| compound | space group | functional | result |
|---|---|---|---|
| Li2CeN2(01-12) | P-3m1 | r²SCAN+rVV10 | surface energy per unit area 1.1 J/m² |
| BaRh2Ge2 | I4/mmm | PBE | net spin moment 0.0 Bohr magnetons per atom |